Task: estimate the Eliashberg theory (on r2SCAN's linear response, with PBEsol's spin-orbit correction) result for PtIr₃YCa [R3m, No. 160] (spin-orbit: if heavy).
Answer: T_c from the isotropic Eliashberg equations using r2SCAN with any SOC correction applied 1.1 K, anisotropic Eliashberg T_c (r2SCAN, with any spin-orbit correction) 1.4 K, electron-phonon coupling constant λ 0.52, ω_ln 11.9 meV, Sommerfeld coefficient γ (r2SCAN, SOC-corrected where applicable) 14.08 mJ/(mol K²) and clean-limit London penetration depth (r2SCAN, with any spin-orbit correction) 94 nm